Relaxed structures from a DFT study of an uncharged 180° domain wall in an SnS-type monolayer of GeTe

They can include metastable forms, forms that only their symmetry keeps from distorting, and reference structures, such as a clean host or a free molecule. Many lattices were held, and may come from another functional.

A free-standing sheet (12 Ge and 12 Te atoms), relaxed in r2SCAN+rVV10:
24
Lattice="4.4257 0 0 0 25.0588 0 0 0 17" pbc="T T F"
Te 0.201 0 6.987
Te 0.245 4.165 7.007
Te 0.245 8.365 7.007
Te 0.201 12.529 6.987
Te 0.157 16.694 7.007
Te 0.157 20.894 7.007
Ge 2.57 2.092 7.325
Ge 2.711 6.265 7.301
Ge 2.57 10.438 7.325
Ge 2.258 14.621 7.325
Ge 2.117 18.794 7.301
Ge 2.258 22.967 7.325
Ge 0.201 0 9.67
Ge 0.462 4.181 9.689
Ge 0.462 8.349 9.689
Ge 0.201 12.529 9.67
Ge 4.366 16.71 9.689
Ge 4.366 20.878 9.689
Te 2.436 2.076 10.008
Te 2.469 6.265 9.984
Te 2.436 10.454 10.008
Te 2.392 14.605 10.008
Te 2.359 18.794 9.984
Te 2.392 22.983 10.008

A free-standing sheet (12 Ge and 12 Te atoms), relaxed in r2SCAN+rVV10:
24
Lattice="4.4257 0 0 0 25.0588 0 0 0 17" pbc="T T F"
Te 0.03 0 7.028
Te 0.03 4.176 7.028
Te 0.03 8.353 7.028
Te 0.03 12.529 7.028
Te 0.03 16.706 7.028
Te 0.03 20.882 7.028
Ge 2.585 2.088 7.284
Ge 2.585 6.265 7.284
Ge 2.585 10.441 7.284
Ge 2.585 14.618 7.284
Ge 2.585 18.794 7.284
Ge 2.585 22.971 7.284
Ge 0.373 0 9.716
Ge 0.373 4.176 9.716
Ge 0.373 8.353 9.716
Ge 0.373 12.529 9.716
Ge 0.373 16.706 9.716
Ge 0.373 20.882 9.716
Te 2.243 2.088 9.972
Te 2.243 6.265 9.972
Te 2.243 10.441 9.972
Te 2.243 14.618 9.972
Te 2.243 18.794 9.972
Te 2.243 22.971 9.972

A free-standing sheet (12 Ge and 12 Te atoms), relaxed in r2SCAN+rVV10:
24
Lattice="4.4257 0 0 0 25.0588 0 0 0 17" pbc="T T F"
Te 0.185 0.006 6.988
Te 0.233 4.163 6.999
Te 0.255 8.361 7.013
Te 0.217 12.536 6.988
Te 0.17 16.692 6.999
Te 0.148 20.89 7.013
Ge 2.505 2.095 7.329
Ge 2.705 6.272 7.304
Ge 2.626 10.441 7.319
Ge 2.323 14.624 7.329
Ge 2.123 18.801 7.304
Ge 2.202 22.971 7.319
Ge 0.413 4.176 9.681
Ge 0.492 8.346 9.696
Ge 0.292 12.523 9.671
Ge 4.415 16.706 9.681
Ge 4.336 20.876 9.696
Ge 0.11 25.052 9.671
Te 2.43 2.082 10.012
Te 2.467 6.257 9.987
Te 2.445 10.455 10.001
Te 2.398 14.611 10.012
Te 2.361 18.786 9.987
Te 2.383 22.984 10.001

A free-standing sheet (20 Ge and 20 Te atoms), relaxed in r2SCAN+rVV10:
40
Lattice="4.4257 0 0 0 41.7647 0 0 0 17" pbc="T T F"
Te 0.201 0 6.963
Te 0.275 4.161 7.008
Te 0.332 8.352 7.035
Te 0.332 12.53 7.035
Te 0.275 16.722 7.008
Te 0.201 20.882 6.963
Te 0.127 25.043 7.008
Te 0.07 29.235 7.035
Te 0.07 33.413 7.035
Te 0.127 37.604 7.008
Ge 2.624 2.102 7.321
Ge 2.839 6.281 7.295
Ge 2.88 10.441 7.3
Ge 2.839 14.602 7.295
Ge 2.624 18.78 7.321
Ge 2.204 22.984 7.321
Ge 1.989 27.163 7.295
Ge 1.948 31.324 7.3
Ge 1.989 35.484 7.295
Ge 2.204 39.663 7.321
Ge 0.201 0 9.644
Ge 0.201 20.882 9.644
Ge 0.552 4.19 9.69
Ge 0.659 8.358 9.722
Ge 0.659 12.524 9.722
Ge 0.552 16.693 9.69
Ge 4.277 25.072 9.69
Ge 4.169 29.241 9.722
Ge 4.169 33.406 9.722
Ge 4.277 37.575 9.69
Te 2.447 2.067 10.002
Te 2.525 6.253 9.98
Te 2.55 10.441 9.987
Te 2.525 14.63 9.98
Te 2.447 18.815 10.002
Te 2.381 22.949 10.002
Te 2.303 27.135 9.98
Te 2.278 31.324 9.987
Te 2.303 35.512 9.98
Te 2.381 39.698 10.002

A free-standing sheet (20 Ge and 20 Te atoms), relaxed in r2SCAN+rVV10:
40
Lattice="4.4257 0 0 0 41.7647 0 0 0 17" pbc="T T F"
Te 0.03 0 7.028
Te 0.03 4.176 7.028
Te 0.03 8.353 7.028
Te 0.03 12.529 7.028
Te 0.03 16.706 7.028
Te 0.03 20.882 7.028
Te 0.03 25.059 7.028
Te 0.03 29.235 7.028
Te 0.03 33.412 7.028
Te 0.03 37.588 7.028
Ge 2.585 2.088 7.284
Ge 2.585 6.265 7.284
Ge 2.585 10.441 7.284
Ge 2.585 14.618 7.284
Ge 2.585 18.794 7.284
Ge 2.585 22.971 7.284
Ge 2.585 27.147 7.284
Ge 2.585 31.324 7.284
Ge 2.585 35.5 7.284
Ge 2.585 39.676 7.284
Ge 0.373 0 9.716
Ge 0.373 4.176 9.716
Ge 0.373 8.353 9.716
Ge 0.373 12.529 9.716
Ge 0.373 16.706 9.716
Ge 0.373 20.882 9.716
Ge 0.373 25.059 9.716
Ge 0.373 29.235 9.716
Ge 0.373 33.412 9.716
Ge 0.373 37.588 9.716
Te 2.243 2.088 9.972
Te 2.243 6.265 9.972
Te 2.243 10.441 9.972
Te 2.243 14.618 9.972
Te 2.243 18.794 9.972
Te 2.243 22.971 9.972
Te 2.243 27.147 9.972
Te 2.243 31.324 9.972
Te 2.243 35.5 9.972
Te 2.243 39.676 9.972

A free-standing sheet (20 Ge and 20 Te atoms), relaxed in r2SCAN+rVV10:
40
Lattice="4.4257 0 0 0 41.7647 0 0 0 17" pbc="T T F"
Te 0.182 0.012 6.978
Te 0.253 4.157 7.008
Te 0.324 8.347 7.034
Te 0.335 12.528 7.022
Te 0.294 16.72 7.008
Te 0.221 20.894 6.978
Te 0.149 25.039 7.008
Te 0.078 29.229 7.034
Te 0.068 33.411 7.022
Te 0.109 37.603 7.008
Ge 2.532 2.102 7.341
Ge 2.809 6.281 7.309
Ge 2.877 10.442 7.291
Ge 2.858 14.607 7.279
Ge 2.7 18.784 7.31
Ge 2.296 22.984 7.341
Ge 2.019 27.163 7.309
Ge 1.951 31.324 7.291
Ge 1.97 35.489 7.279
Ge 2.128 39.666 7.31
Ge 0.487 4.187 9.69
Ge 0.645 8.364 9.721
Ge 0.664 12.529 9.709
Ge 0.596 16.69 9.691
Ge 0.319 20.869 9.659
Ge 4.341 25.069 9.69
Ge 4.183 29.246 9.721
Ge 4.164 33.411 9.709
Ge 4.232 37.572 9.691
Ge 0.083 41.751 9.659
Te 2.434 2.077 10.022
Te 2.506 6.25 9.992
Te 2.547 10.442 9.978
Te 2.537 14.624 9.966
Te 2.466 18.814 9.992
Te 2.394 22.959 10.022
Te 2.322 27.132 9.992
Te 2.281 31.325 9.978
Te 2.291 35.506 9.966
Te 2.362 39.696 9.992

A free-standing sheet (12 Ge and 12 Te atoms), relaxed in PBEsol:
24
Lattice="4.236 0 0 0 25.0434 0 0 0 17" pbc="T T F"
Te 0.102 0 6.982
Te 0.102 4.174 6.982
Te 0.102 8.348 6.982
Te 0.102 12.522 6.982
Te 0.102 16.696 6.982
Te 0.102 20.87 6.982
Ge 2.401 2.087 7.324
Ge 2.401 6.261 7.324
Ge 2.401 10.435 7.324
Ge 2.401 14.609 7.324
Ge 2.401 18.783 7.324
Ge 2.401 22.956 7.324
Ge 0.283 0 9.676
Ge 0.283 4.174 9.676
Ge 0.283 8.348 9.676
Ge 0.283 12.522 9.676
Ge 0.283 16.696 9.676
Ge 0.283 20.87 9.676
Te 2.22 2.087 10.018
Te 2.22 6.261 10.018
Te 2.22 10.435 10.018
Te 2.22 14.609 10.018
Te 2.22 18.783 10.018
Te 2.22 22.956 10.018

A free-standing sheet (12 Ge and 12 Te atoms), relaxed in PBEsol:
24
Lattice="4.236 0 0 0 25.0434 0 0 0 17" pbc="T T F"
Te 0.193 0 6.973
Te 0.192 4.174 6.973
Te 0.192 8.348 6.973
Te 0.192 12.522 6.973
Te 0.193 16.695 6.973
Te 0.193 20.869 6.973
Ge 2.311 2.087 7.334
Ge 2.311 6.261 7.334
Ge 2.31 10.435 7.334
Ge 2.31 14.609 7.334
Ge 2.31 18.783 7.334
Ge 2.311 22.956 7.334
Ge 0.192 0 9.666
Ge 0.192 4.174 9.666
Ge 0.193 8.348 9.666
Ge 0.193 12.522 9.666
Ge 0.193 16.696 9.666
Ge 0.192 20.87 9.666
Te 2.31 2.087 10.027
Te 2.31 6.261 10.027
Te 2.31 10.435 10.027
Te 2.311 14.609 10.027
Te 2.311 18.783 10.027
Te 2.311 22.957 10.027

A free-standing sheet (20 Ge and 20 Te atoms), relaxed in PBEsol:
40
Lattice="4.236 0 0 0 41.739 0 0 0 17" pbc="T T F"
Te 0.101 0 6.982
Te 0.101 4.174 6.982
Te 0.101 8.348 6.982
Te 0.101 12.522 6.982
Te 0.101 16.696 6.982
Te 0.101 20.87 6.982
Te 0.101 25.043 6.982
Te 0.101 29.217 6.982
Te 0.101 33.391 6.982
Te 0.101 37.565 6.982
Ge 2.402 2.087 7.326
Ge 2.402 6.261 7.326
Ge 2.402 10.435 7.326
Ge 2.402 14.609 7.326
Ge 2.402 18.783 7.326
Ge 2.402 22.956 7.326
Ge 2.402 27.13 7.326
Ge 2.402 31.304 7.326
Ge 2.402 35.478 7.326
Ge 2.402 39.652 7.326
Ge 0.284 0 9.674
Ge 0.284 4.174 9.674
Ge 0.284 8.348 9.674
Ge 0.284 12.522 9.674
Ge 0.284 16.696 9.674
Ge 0.284 20.87 9.674
Ge 0.284 25.043 9.674
Ge 0.284 29.217 9.674
Ge 0.284 33.391 9.674
Ge 0.284 37.565 9.674
Te 2.219 2.087 10.018
Te 2.219 6.261 10.018
Te 2.219 10.435 10.018
Te 2.219 14.609 10.018
Te 2.219 18.783 10.018
Te 2.219 22.956 10.018
Te 2.219 27.13 10.018
Te 2.219 31.304 10.018
Te 2.219 35.478 10.018
Te 2.219 39.652 10.018

A free-standing sheet (20 Ge and 20 Te atoms), relaxed in PBEsol:
40
Lattice="4.236 0 0 0 41.739 0 0 0 17" pbc="T T F"
Te 0.193 0 6.973
Te 0.193 4.174 6.974
Te 0.192 8.348 6.973
Te 0.193 12.521 6.973
Te 0.193 16.695 6.974
Te 0.193 20.87 6.973
Te 0.192 25.044 6.974
Te 0.193 29.218 6.973
Te 0.192 33.391 6.973
Te 0.192 37.565 6.974
Ge 2.311 2.087 7.336
Ge 2.31 6.261 7.336
Ge 2.311 10.435 7.336
Ge 2.31 14.609 7.336
Ge 2.312 18.783 7.335
Ge 2.31 22.956 7.336
Ge 2.311 27.13 7.336
Ge 2.31 31.304 7.336
Ge 2.311 35.478 7.336
Ge 2.309 39.652 7.335
Ge 0.192 0 9.664
Ge 0.194 4.174 9.665
Ge 0.192 8.348 9.664
Ge 0.193 12.522 9.664
Ge 0.192 16.696 9.664
Ge 0.193 20.87 9.664
Ge 0.191 25.043 9.665
Ge 0.193 29.217 9.664
Ge 0.192 33.391 9.664
Ge 0.193 37.565 9.664
Te 2.311 2.087 10.027
Te 2.311 6.261 10.026
Te 2.311 10.435 10.027
Te 2.31 14.608 10.027
Te 2.311 18.782 10.026
Te 2.31 22.956 10.027
Te 2.31 27.131 10.026
Te 2.31 31.305 10.027
Te 2.311 35.478 10.027
Te 2.31 39.652 10.026

A free-standing sheet (12 Ge and 12 Te atoms), relaxed in LDA:
24
Lattice="4.1994 0 0 0 24.8547 0 0 0 17" pbc="T T F"
Te 0.103 0 6.99
Te 0.103 4.142 6.99
Te 0.103 8.285 6.99
Te 0.103 12.427 6.99
Te 0.103 16.57 6.99
Te 0.103 20.712 6.99
Ge 2.378 2.071 7.327
Ge 2.378 6.214 7.327
Ge 2.378 10.356 7.327
Ge 2.378 14.499 7.327
Ge 2.378 18.641 7.327
Ge 2.378 22.783 7.327
Ge 0.278 0 9.673
Ge 0.278 4.142 9.673
Ge 0.278 8.285 9.673
Ge 0.278 12.427 9.673
Ge 0.278 16.57 9.673
Ge 0.278 20.712 9.673
Te 2.203 2.071 10.01
Te 2.203 6.214 10.01
Te 2.203 10.356 10.01
Te 2.203 14.499 10.01
Te 2.203 18.641 10.01
Te 2.203 22.783 10.01

A free-standing sheet (12 Ge and 12 Te atoms), relaxed in LDA:
24
Lattice="4.1994 0 0 0 24.8547 0 0 0 17" pbc="T T F"
Te 0.192 0 6.982
Te 0.19 4.142 6.982
Te 0.191 8.285 6.982
Te 0.19 12.427 6.982
Te 0.191 16.57 6.982
Te 0.191 20.712 6.982
Ge 2.291 2.071 7.336
Ge 2.291 6.214 7.336
Ge 2.29 10.356 7.336
Ge 2.291 14.499 7.336
Ge 2.29 18.641 7.336
Ge 2.291 22.783 7.336
Ge 0.191 0 9.664
Ge 0.19 4.143 9.664
Ge 0.191 8.285 9.664
Ge 0.191 12.427 9.664
Ge 0.192 16.57 9.664
Ge 0.191 20.712 9.664
Te 2.29 2.071 10.018
Te 2.29 6.214 10.018
Te 2.29 10.356 10.018
Te 2.291 14.498 10.018
Te 2.291 18.641 10.018
Te 2.291 22.784 10.018

A free-standing sheet (20 Ge and 20 Te atoms), relaxed in LDA:
40
Lattice="4.1994 0 0 0 41.4245 0 0 0 17" pbc="T T F"
Te 0.102 0 6.991
Te 0.102 4.142 6.991
Te 0.102 8.285 6.991
Te 0.102 12.427 6.991
Te 0.102 16.57 6.991
Te 0.102 20.712 6.991
Te 0.102 24.855 6.991
Te 0.102 28.997 6.991
Te 0.102 33.14 6.991
Te 0.102 37.282 6.991
Ge 2.379 2.071 7.329
Ge 2.379 6.214 7.329
Ge 2.379 10.356 7.329
Ge 2.379 14.499 7.329
Ge 2.379 18.641 7.329
Ge 2.379 22.783 7.329
Ge 2.379 26.926 7.329
Ge 2.379 31.068 7.329
Ge 2.379 35.211 7.329
Ge 2.379 39.353 7.329
Ge 0.28 0 9.671
Ge 0.28 4.142 9.671
Ge 0.28 8.285 9.671
Ge 0.28 12.427 9.671
Ge 0.28 16.57 9.671
Ge 0.28 20.712 9.671
Ge 0.28 24.855 9.671
Ge 0.28 28.997 9.671
Ge 0.28 33.14 9.671
Ge 0.28 37.282 9.671
Te 2.202 2.071 10.009
Te 2.202 6.214 10.009
Te 2.202 10.356 10.009
Te 2.202 14.499 10.009
Te 2.202 18.641 10.009
Te 2.202 22.783 10.009
Te 2.202 26.926 10.009
Te 2.202 31.068 10.009
Te 2.202 35.211 10.009
Te 2.202 39.353 10.009

A free-standing sheet (20 Ge and 20 Te atoms), relaxed in LDA:
40
Lattice="4.1994 0 0 0 41.4245 0 0 0 17" pbc="T T F"
Te 0.191 0 6.983
Te 0.192 4.142 6.983
Te 0.191 8.285 6.983
Te 0.192 12.427 6.983
Te 0.192 16.57 6.983
Te 0.191 20.712 6.983
Te 0.19 24.855 6.983
Te 0.19 28.997 6.983
Te 0.19 33.139 6.983
Te 0.19 37.282 6.983
Ge 2.291 2.071 7.338
Ge 2.291 6.213 7.338
Ge 2.293 10.356 7.338
Ge 2.292 14.499 7.338
Ge 2.293 18.641 7.337
Ge 2.29 22.784 7.338
Ge 2.29 26.926 7.338
Ge 2.288 31.068 7.338
Ge 2.289 35.211 7.338
Ge 2.289 39.353 7.337
Ge 0.191 0 9.662
Ge 0.193 4.143 9.663
Ge 0.192 8.285 9.662
Ge 0.193 12.427 9.662
Ge 0.191 16.57 9.662
Ge 0.191 20.712 9.662
Ge 0.189 24.855 9.663
Ge 0.19 28.997 9.662
Ge 0.188 33.14 9.662
Ge 0.191 37.282 9.662
Te 2.291 2.071 10.017
Te 2.291 6.214 10.017
Te 2.292 10.356 10.017
Te 2.291 14.499 10.017
Te 2.291 18.641 10.017
Te 2.291 22.783 10.017
Te 2.29 26.926 10.017
Te 2.289 31.069 10.017
Te 2.29 35.211 10.017
Te 2.29 39.353 10.017
